Calculated properties

Compound	Space group	Case	Theory	Remark	Result
Cu3Au-type PtCu3	-	-	RPBE	not checked against measurements	ρ₀λ product (constant mean free path approximation) 9.19 ×10⁻¹⁶ Ω m²
MoCoB	Pnma	r2SCAN structure, axes b < a < c	LAK	-	a-axis ρ₀λ figure of merit in the constant-mean-free-path approximation 46.2 ×10⁻¹⁶ Ω m²; b-axis ρ₀λ figure of merit in the constant-mean-free-path approximation 26.7 ×10⁻¹⁶ Ω m²; ρ₀λ product along c (constant mean free path approximation) 40.6 ×10⁻¹⁶ Ω m²; ρ·λ (constant-MFP model, with ρ taken as 3/Tr σ) 35.8 ×10⁻¹⁶ Ω m²
TaRu	P4/mmm	r2SCAN structure	HSE06	the lattice has imaginary phonons at 295 K in one or more functionals	a-axis ρ₀λ figure of merit in the constant-mean-free-path approximation 7.66 ×10⁻¹⁶ Ω m²; ρ₀λ product along c (constant mean free path approximation) 4.89 ×10⁻¹⁶ Ω m²; ρ·λ (constant-MFP model, with ρ taken as 3/Tr σ) 6.45 ×10⁻¹⁶ Ω m²
orthorhombic perovskite SrNbO3	-	relaxed using the r2SCAN functional, a the shortest axis and b the longest	PBEsol	-	a-axis ρ₀λ figure of merit in the constant-mean-free-path approximation 14.7 ×10⁻¹⁶ Ω m²; b-axis ρ₀λ figure of merit in the constant-mean-free-path approximation 14.9 ×10⁻¹⁶ Ω m²; ρ₀λ product along c (constant mean free path approximation) 14.9 ×10⁻¹⁶ Ω m²; ρ·λ (constant-MFP model, with ρ taken as 3/Tr σ) 14.8 ×10⁻¹⁶ Ω m²